## FeAl2TeO8 (Cmmm)
r2SCAN+U results
square root of the per-axis mean-square displacement (MSD) of Fe at 298 K: 0.046 Å
square root of the per-axis mean-square displacement (MSD) of Al at 298 K: 0.057 Å
square root of the per-axis mean-square displacement (MSD) of Te at 298 K: 0.044 Å
square root of the per-axis mean-square displacement (MSD) of O at 298 K: 0.063 Å

## SrMo₂O₄(AsO₄)₂ (P2₁/c)
r²SCAN results
square root of the per-axis mean-square displacement (MSD) of Sr at 298 K: 0.130 Å
square root of the per-axis mean-square displacement (MSD) of Mo at 298 K: 0.082 Å
square root of the per-axis mean-square displacement (MSD) of As at 298 K: 0.080 Å
square root of the per-axis mean-square displacement (MSD) of O at 298 K: 0.107 Å